Computed values

At the PBE level, wurtzite cadmium telluride (P6<sub>3</sub>mc, hexagonal) (+0.75% shear deformation between [0001] and [1-100]) shows a mean NN distance of 2.854 Å, a distance from tellurium to the closest atom in its first coordination shell of 2.854 Å and a maximum distance from Te to its first-shell neighbors of 2.861 Å.